DFT results

ZnHgSSe in P3m1, ε_biax = -3% in the (10-10) plane
functional: MACE-MPA-0+D3(BJ) (machine-learned potential)
average volume per atom: 23.7 Å^3/atom

CaLaAuSSe2 in Cmcm, under 4 GPa pressure
functional: PET-OMat-S (machine-learned potential)
average volume per atom: 23.5 Å^3/atom